r2SCAN ΔSCF on r2SCAN+rVV10 geometries gives a surface Si atom (bonded to O and 2 Si, and to O of the adsorbate; 1.4 Å below the adsorbate-free surface's top heavy atom) beside reacted EtCOOH (inserted into a surface Si-Si bond) on Si(100)-(2×1), with one OH and one H on each dimer, and every OH on the same side of the row (coverage 0.85 per nm²) (remark: other products may be lower) a core-level Si 2p3/2 binding energy (from the vacuum level of the adsorbate-free surface, calibrated to one measured line) of 105.28 eV, a core-level Si 2p3/2 binding-energy shift (relative to the substrate's own line) of 1.71 eV, an initial-state part of the Si 2p3/2 shift (relative to the substrate's own line) of 0.96 eV and a final-state (screening) part of the Si 2p3/2 shift (relative to the substrate's own line) of 0.75 eV.
PBEsol ΔSCF on r2SCAN+rVV10 geometries gives a Si atom (in C3H9Si; bonded to 3 C, and to Ru of the surface) of the adsorbed product of the step SiMe3(NMe2) → SiMe3* + NMe2* on clean Ru(0001) (coverage 0.99 per nm²) (remark: its lab check passed, but had no case like this; the product may have lower forms) a core-level Si 2p3/2 binding energy (from the Fermi level, calibrated to one measured line) of 99.10 eV.
r2SCAN ΔSCF on r2SCAN+rVV10 geometries predicts that a Si atom (bonded to 4 F) of intact adsorbed SiF4 on bare AlN(10-10) (coverage 1.08 per nm²) (remark: its lab check passed, but had no case like this; at best metastable, as a reacted form is lower; less sure, as electrons probably drifted into a level that the hole pulls down) has a core-level Si 2p3/2 binding energy (from the vacuum level of the adsorbate-free surface, calibrated to one measured line) of 111.67 eV.
PBEsol ΔSCF on r2SCAN+rVV10 geometries predicts that a surface Si atom (bonded to 3 Ge, and to Cl of the adsorbate; 0.5 Å below the adsorbate-free surface's top heavy atom) beside reacted SiHCl3 (split into Cl2HSi (on Ge) and Cl (on Si)) on clean Si$_{0.5}$Ge$_{0.5}$(100)-p(2×2) with buckled dimers (coverage 0.82 per nm²) (remark: its lab check passed, but had no case like this; one random arrangement of the alloy; other products may be lower) has a core-level Si 2p3/2 binding energy (from the vacuum level of the adsorbate-free surface, calibrated to one measured line) of 105.05 eV and a core-level Si 2p3/2 binding-energy shift (relative to the substrate's own line) of 0.76 eV.
RPBE ΔSCF on r2SCAN+rVV10 geometries predicts that a surface Si atom (bonded to H, 3 Co and 2 Si; level with the adsorbate-free surface's top heavy atom) beside reacted H2 (split into 2 × H (on Co and Si)) on Si-terminated bare CoSi$_2$(111) surface (outermost trilayer Si-Co-Si) (coverage 0.91 per nm²) (remark: its lab check passed, but had no case like this; other products may be lower) has a core-level Si 2p3/2 binding energy (from the Fermi level, calibrated to one measured line) of 99.01 eV and a core-level Si 2p3/2 binding-energy shift (relative to the substrate's own line) of -0.49 eV.
r2SCAN ΔSCF on r2SCAN+rVV10 geometries gives a surface Si atom (bonded to 3 O, and to O of the adsorbate; 2.4 Å below the adsorbate-free surface's top heavy atom) beside reacted atomic O (turned into ClO (with Cl from the slab, on Si)) on Cl-covered α-cristobalite SiO$_2$(101) (Cl coverage = 4.9 nm⁻²) (coverage 0.61 per nm²) (remark: its lab check passed, but had no case like this; other products may be lower) a core-level Si 2p3/2 binding energy (from the vacuum level of the adsorbate-free surface, calibrated to one measured line) of 109.09 eV, a core-level Si 2p3/2 binding-energy shift (relative to the substrate's own line) of 0.06 eV, an initial-state part of the Si 2p3/2 shift (relative to the substrate's own line) of 0.00 eV and a final-state (screening) part of the Si 2p3/2 shift (relative to the substrate's own line) of 0.06 eV.
PBEsol ΔSCF on r2SCAN+rVV10 geometries predicts that a surface Si atom (bonded to 4 Ni and Si, and to Br of the adsorbate; 0.1 Å above the adsorbate-free surface's top heavy atom) beside adsorbed atomic Br on bare Pnma-NiSi(010) (shortest cell edge along b) (coverage 0.89 per nm²) (remark: its lab check passed, but had no case like this; the thin slab distorts; the surface is metastable, as it has a lower form) has a core-level Si 2p3/2 binding energy (from the Fermi level, calibrated to one measured line) of 99.95 eV and a core-level Si 2p3/2 binding-energy shift (relative to the substrate's own line) of 0.19 eV.
PBEsol ΔSCF on r2SCAN+rVV10 geometries gives a surface Si atom (bonded to Si and 4 Ti, and to Ta of the adsorbate; 0.1 Å below the adsorbate-free surface's top heavy atom; one of 2 alike) beside reacted TaCl5 (split into Cl4Ta (on Si and Ti) and Cl (on Ti)) on pristine (001) facet of C54-type TiSi$_2$ (coverage 0.64 per nm²) (remark: its lab check passed, but had no case like this; the thin slab distorts; the surface is metastable, as it has a lower form; other products may be lower) a core-level Si 2p3/2 binding energy (from the Fermi level, calibrated to one measured line) of 99.24 eV and a core-level Si 2p3/2 binding-energy shift (relative to the substrate's own line) of 0.09 eV.
HSE06 ΔSCF on r2SCAN+rVV10 geometries predicts that a Si atom (in C3H9Si; bonded to 3 C, and to N of the surface) of the adsorbed product of the step N-H* + SiMe3(NMe2) → N-SiMe3* + HNMe2 on β-Si3N4(10-10) with 4.5 NH2 and 4.5 NH per nm² (coverage 0.76 per nm²) (remark: its lab check passed, but had no case like this; the product may have lower forms) has a core-level Si 2p3/2 binding energy (from the vacuum level of the adsorbate-free surface, calibrated to one measured line) of 105.08 eV and a core-level Si 2p3/2 binding-energy shift (relative to the substrate's own line) of -0.51 eV.
HSE06 ΔSCF on r2SCAN+rVV10 geometries predicts that a Si atom (bonded to N and 3 C) of gaseous trimethyl(pyrrolidino)silane (SiMe3(NC4H8)) (isolated molecule) has a core-level Si 2p3/2 binding energy (from the vacuum level, calibrated to one measured line) of 105.73 eV and a core-level Si 2p3/2 binding-energy shift (relative to Si bonded to 4 H in gaseous SiH4) of -1.37 eV.